crystal; space group; functional; result
NbBaNO2; P4mm; r2SCAN; maximum zone-centre vibrational frequency of the computational cell 926.8 cm⁻¹
SnSiGe2; Pmn21; LDA; "maximum zone-centre vibrational frequency of the computational cell 389.6 cm⁻¹; ΔE_mix vs. Pmna SnGe and Pmna SiGe 36.54 meV per atom"